First-principles data

* CaTaIr [P4/nmm], on the lattice of CaHfIr: HSE06 hybrid DFT average DOS within approximately ±0.2 eV of the Fermi level 0.558 states/eV per atom
* RuPt2Al4 [R-3m], -2% uniaxial strain along [0001]: r2SCAN+SOC average DOS within approximately ±0.2 eV of the Fermi level 0.269 states/eV per atom
* SnGe2 [P-3m1], +1% biaxial strain in the (0001) plane: HSE06 hybrid DFT average DOS within approximately ±0.2 eV of the Fermi level 0.038 states/eV per atom, E_strained − E_unstrained 2.195 meV atom⁻¹, average of the two in-plane principal stresses (tension taken as positive) 1.296 GPa
* ordered ZnS0.25Se0.5Te0.25 [Cmmm]: LDA+U average DOS within approximately ±0.2 eV of the Fermi level 0.281 states/eV per atom